Simulation summary

clean Cu(111), ordered monolayer of the carboxylic acid C7HF5O2 (R-COOH → RCOO* + ½ H2, R = pentafluorophenyl), Γ = 2.6 molecules nm⁻², 1/cell by optB88-vdW on rev-vdW-DF2 geometries (remark: not checked against measurements) → energy change per molecule on reaction of the gas with the uncoated surface (negative if energy is released) -1.05 eV
reaction Mo(cyclo[C(CH2)CHCHCHCHCH])(PhMe)* → Mo(PhMe)* + cyclo[C(CH2)CHCHCHCHCH]* on Mo(110) by optB88-vdW//rev-vdW-DF2 (remark: this method puts whole depositions too far uphill) → reaction energy relative to isolated adsorbed species, without coadsorbate interactions -0.63 eV
the gas-phase reaction AlH(CH3)I → Al(CH3)I + H by r2SCAN+rVV10//PBE0-D3(BJ) (remark: not checked against measurements) → ΔH_rxn at 298 K 327.9 kJ mol⁻¹
gas-phase formation of SiHCl3 and BH2Cl from SiCl4 and BH3 via ligand exchange by ωB97X-D3(BJ) → ΔS‡(298 K, 1 bar) relative to separated reactants on the singlet surface -138.8 J/(mol K), ZPE correction to the singlet barrier height measured from the isolated reactants 14.6 kJ mol⁻¹